{"formula": "Au_Si–H complex near the Si(001)/SiO2 interface", "case": "depth in Si = 3.6 Å, relative to interface 1", "xc": "r2SCAN", "remark": "one site in one model; not checked against measurements", "passivation energy relative to H2 molecules (negative if exothermic) with the Fermi level at Si midgap [eV]": -0.07}